DFT results

* Fe2TcCl8 (C2/m): r2SCAN+U+rVV10 energy separation to the next valence band of the same spin 0.20 eV
* KGaAsH (P3m1): r2SCAN E_hull 0.0 meV/atom, cohesive energy 2.73 eV/atom, theoretical density 3.62 g cm⁻³
* Hf (Fmm2, #42): r2SCAN bulk resistivity times mean free path along the axis where the product is largest 13.5 ×10⁻¹⁶ Ω m², current spin polarization -5 %
* FeW₃B₄ (Pmm2, #25): r2SCAN density of states at the Fermi level 0.25 per eV per atom
* MnInBrCl2 (P21/m): r2SCAN+U+rVV10 m_e* at 2° from the ab-plane normal 1.3 mₑ, electron effective mass perpendicular to that direction 0.48 mₑ
* ScSrBS₄ (P2₁/m, #11): r2SCAN VB1–VB2 splitting 0.67 eV
* CsKN₂O₆ (C2/c, #15): r2SCAN mean atomic volume 18.5 Å^3/atom
* Cr₃Sr₅F₁₉ (P1, #1): r2SCAN+U C45 -2.6 GPa, C46 1.3 GPa, C56 3.0 GPa